orthorhombic PbSnS2 (Pmc2_1) | HISS+SOC | calculated band gap 1.1 eV; vs observed: PbSnS2 (Pnma): optical gap 1.05 eV